{"formula": "Ga4Ge12K4Si7", "sg": "P-43n", "case": "temperature: 300", "xc": "r2SCAN", "c-axis κ_lat at 300 K from first-principles Boltzmann transport (r²SCAN) [W/m-K]": 5.59}
{"formula": "MgAl2SiO6", "sg": "R3", "case": "temperature: 300, grain: 20", "xc": "r2SCAN", "c-axis κ_lat at 300 K from first-principles Boltzmann transport (r²SCAN) [W/m-K]": 22.94}
{"formula": "K2S4Si", "sg": "P-1", "case": "temperature: 300", "xc": "r2SCAN", "c-axis κ_lat at 300 K from first-principles Boltzmann transport (r²SCAN) [W/m-K]": 0.52}
{"formula": "BLiO4Si", "sg": "I-4", "case": "temperature: 300", "xc": "r2SCAN", "c-axis κ_lat at 300 K from first-principles Boltzmann transport (r²SCAN) [W/m-K]": 27.47}
{"formula": "zinc zirconium molybdenum nitride Zn2ZrMo4N8", "sg": "P2/c", "case": "temperature: 300", "xc": "r2SCAN", "c-axis κ_lat at 300 K from first-principles Boltzmann transport (r²SCAN) [W/m-K]": 13.64, "relative increase in r²SCAN κ_lat at T = 300 K on removing phonon-isotope scattering [%]": 9.0}
{"formula": "Ga3Al5O12", "sg": "R3", "case": "temperature: 300", "xc": "r2SCAN", "c-axis κ_lat at 300 K from first-principles Boltzmann transport (r²SCAN) [W/m-K]": 15.62}
{"formula": "Ba2Bi2F34Mg11Tl2", "sg": "P-1", "case": "temperature: 300", "xc": "r2SCAN", "c-axis κ_lat at 300 K from first-principles Boltzmann transport (r²SCAN) [W/m-K]": 1.31}
{"formula": "aluminum tin oxide Al2SnO5", "sg": "Pbam", "case": "temperature: 300, grain: 20", "xc": "r2SCAN", "c-axis κ_lat at 300 K from first-principles Boltzmann transport (r²SCAN) [W/m-K]": 32.92}
{"formula": "Cs2K2PdPtC4", "sg": "P41212", "case": "temperature: 300", "xc": "r2SCAN", "c-axis κ_lat at 300 K from first-principles Boltzmann transport (r²SCAN) [W/m-K]": 0.42}
{"formula": "MgCo2O4", "sg": "Fd-3m", "case": "temperature: 300", "xc": "r2SCAN", "c-axis κ_lat at 300 K from first-principles Boltzmann transport (r²SCAN) [W/m-K]": 64.22}
{"formula": "platinum tin sulfide PtSnS4", "sg": "R-3m", "case": "temperature: 300", "xc": "r2SCAN+rVV10", "c-axis κ_lat at 300 K from first-principles Boltzmann transport (r²SCAN) [W/m-K]": 1.70}
{"formula": "Rb2CdGeTe4", "sg": "I-42m", "case": "temperature: 300", "xc": "r2SCAN", "c-axis κ_lat at 300 K from first-principles Boltzmann transport (r²SCAN) [W/m-K]": 1.25}
{"formula": "iron ruthenium phosphide FeRuP8", "sg": "C2", "case": "temperature: 300", "xc": "r2SCAN", "c-axis κ_lat at 300 K from first-principles Boltzmann transport (r²SCAN) [W/m-K]": 22.56, "relative increase in r²SCAN κ_lat at T = 300 K on removing phonon-isotope scattering [%]": 2.9}
{"formula": "YB3O6", "sg": "Pbcn", "case": "temperature: 300", "xc": "r2SCAN", "c-axis κ_lat at 300 K from first-principles Boltzmann transport (r²SCAN) [W/m-K]": 9.26}
{"formula": "B2MgO4", "sg": "I-4", "case": "temperature: 300", "xc": "r2SCAN", "c-axis κ_lat at 300 K from first-principles Boltzmann transport (r²SCAN) [W/m-K]": 7.06}
{"formula": "B8CaCrNa3P16Re3", "sg": "R3m", "case": "temperature: 300", "xc": "r2SCAN", "c-axis κ_lat at 300 K from first-principles Boltzmann transport (r²SCAN) [W/m-K]": 4.28}
{"formula": "sodium gallium telluride NaGaTe2", "sg": "I4/mcm", "case": "temperature: 300", "xc": "r2SCAN+rVV10", "c-axis κ_lat at 300 K from first-principles Boltzmann transport (r²SCAN) [W/m-K]": 2.09}
{"formula": "iridium aluminum germanide Ir3AlGe3", "sg": "P41212", "case": "temperature: 300", "xc": "r2SCAN", "c-axis κ_lat at 300 K from first-principles Boltzmann transport (r²SCAN) [W/m-K]": 2.45}
{"formula": "Ag2CdSnS4", "sg": "I-4", "case": "temperature: 300", "xc": "r2SCAN+rVV10", "c-axis κ_lat at 300 K from first-principles Boltzmann transport (r²SCAN) [W/m-K]": 0.45}
{"formula": "Ba3LaAlTiO8", "sg": "Pc", "case": "temperature: 300", "xc": "r2SCAN", "c-axis κ_lat at 300 K from first-principles Boltzmann transport (r²SCAN) [W/m-K]": 1.17}
{"formula": "mercury tungsten molybdenum selenide Hg3W4Mo2Se12", "sg": "C2/m", "case": "temperature: 300", "xc": "r2SCAN+rVV10", "c-axis κ_lat at 300 K from first-principles Boltzmann transport (r²SCAN) [W/m-K]": 0.20}
{"formula": "lithium tantalum osmium silicide LiTaOsSi", "sg": "F-43m", "case": "temperature: 300", "xc": "r2SCAN", "c-axis κ_lat at 300 K from first-principles Boltzmann transport (r²SCAN) [W/m-K]": 27.36}
{"formula": "BiScTe3", "sg": "Pnma", "case": "temperature: 300", "xc": "r2SCAN+rVV10", "c-axis κ_lat at 300 K from first-principles Boltzmann transport (r²SCAN) [W/m-K]": 0.47}
{"formula": "AsLaNiO6", "sg": "P6322", "case": "temperature: 300", "xc": "r2SCAN", "c-axis κ_lat at 300 K from first-principles Boltzmann transport (r²SCAN) [W/m-K]": 11.93}
{"formula": "Al2As4MgSi", "sg": "I-4", "case": "temperature: 300", "xc": "r2SCAN+rVV10", "c-axis κ_lat at 300 K from first-principles Boltzmann transport (r²SCAN) [W/m-K]": 30.85}
{"formula": "Zn4Te3Se", "sg": "P-43m", "case": "temperature: 300, grain: 50", "xc": "r2SCAN+rVV10", "c-axis κ_lat at 300 K from first-principles Boltzmann transport (r²SCAN) [W/m-K]": 13.15, "lattice thermal conductivity relative to bulk for a grain size of 50 nm at 300 K (dispersion-corrected r2SCAN) [%]": 33}
{"formula": "La2GaAlO6", "sg": "P21/c", "case": "temperature: 300", "xc": "r2SCAN", "c-axis κ_lat at 300 K from first-principles Boltzmann transport (r²SCAN) [W/m-K]": 5.39}
{"formula": "Cd6I3InSb4", "sg": "R3", "case": "temperature: 300", "xc": "r2SCAN+rVV10", "c-axis κ_lat at 300 K from first-principles Boltzmann transport (r²SCAN) [W/m-K]": 0.61}
{"formula": "cesium niobium bismuth antimonide Cs7NbBi2Sb2", "sg": "Pmn21", "case": "temperature: 300", "xc": "r2SCAN+rVV10", "c-axis κ_lat at 300 K from first-principles Boltzmann transport (r²SCAN) [W/m-K]": 0.21}
{"formula": "Mg2BeN2", "sg": "R-3m", "case": "temperature: 300, grain: 20", "xc": "r2SCAN", "c-axis κ_lat at 300 K from first-principles Boltzmann transport (r²SCAN) [W/m-K]": 34.14}
{"formula": "calcium palladium oxide CaPdO3", "sg": "Cmcm", "case": "temperature: 300", "xc": "r2SCAN", "c-axis κ_lat at 300 K from first-principles Boltzmann transport (r²SCAN) [W/m-K]": 20.76}
{"formula": "GaAlN2", "sg": "P3m1", "case": "temperature: 300", "xc": "r2SCAN", "c-axis κ_lat at 300 K from first-principles Boltzmann transport (r²SCAN) [W/m-K]": 135.87}